Simulation summary

Task: estimate the PET-MAD-S 1.6 (machine-learned potential) result for InAl5Sb2As4 in Pm.
Answer: polycrystalline longitudinal sound velocity 4.897 km/s, S-wave velocity of the polycrystalline material 2.746 km/s and ΘD (elastic) 307.5 K

Q: What does r2SCAN meta-GGA give for Co3Cu intermetallic in Pmmn?
A: The polycrystalline longitudinal sound velocity is 5.875 km/s, the S-wave velocity of the polycrystalline material is 3.046 km/s and the ΘD (elastic) is 457.3 K.

Q: What does r2SCAN meta-GGA give for FePd6Au5 intermetallic in Cmmm?
A: The polycrystalline longitudinal sound velocity is 3.868 km/s, the S-wave velocity of the polycrystalline material is 1.619 km/s and the ΘD (elastic) is 217.2 K.

Q: What does HSE06 hybrid DFT give for ZrRhSb in F-43m?
A: The polycrystalline longitudinal sound velocity is 5.447 km/s, the S-wave velocity of the polycrystalline material is 2.938 km/s and the ΘD (elastic) is 356.9 K.

Q: What does r2SCAN meta-GGA give for Ga3SiCP2N in Pm?
A: The polycrystalline longitudinal sound velocity is 7.462 km/s, the S-wave velocity of the polycrystalline material is 4.433 km/s and the ΘD (elastic) is 592.4 K.

Task: estimate the HSE06 hybrid DFT result for TaIrCuNi3 intermetallic in R3m.
Answer: polycrystalline longitudinal sound velocity 5.389 km/s, S-wave velocity of the polycrystalline material 2.834 km/s and ΘD (elastic) 411.5 K

Task: estimate the DFT (PBEsol) result for AcLaTl2Te2Se2 in P2/m.
Answer: polycrystalline longitudinal sound velocity 2.852 km/s, S-wave velocity of the polycrystalline material 1.599 km/s and ΘD (elastic) 162.1 K

Task: estimate the PET-OMAD-S (machine-learned potential) result for Zr6In2N (zirconium indium nitride) in Fm-3m.
Answer: polycrystalline longitudinal sound velocity 4.770 km/s, S-wave velocity of the polycrystalline material 2.367 km/s and ΘD (elastic) 293.6 K

Task: estimate the DFT (PBEsol) result for MgTaRuIr intermetallic in F-43m.
Answer: polycrystalline longitudinal sound velocity 5.375 km/s, S-wave velocity of the polycrystalline material 3.005 km/s and ΘD (elastic) 404.1 K

Q: What does DFT (PBEsol) give for Ti2V10CrMo3 intermetallic in Pmmm?
A: The polycrystalline longitudinal sound velocity is 5.980 km/s, the S-wave velocity of the polycrystalline material is 2.392 km/s and the ΘD (elastic) is 338.0 K.

Q: What does DFT (PBEsol) give for Ti5MnPt6 intermetallic in Immm?
A: The polycrystalline longitudinal sound velocity is 4.968 km/s, the S-wave velocity of the polycrystalline material is 2.676 km/s and the ΘD (elastic) is 363.0 K.

Task: estimate the DFT (PBEsol) result for Sc3Ni3LiZn2Al3 in Imm2.
Answer: polycrystalline longitudinal sound velocity 5.944 km/s, S-wave velocity of the polycrystalline material 3.206 km/s and ΘD (elastic) 438.6 K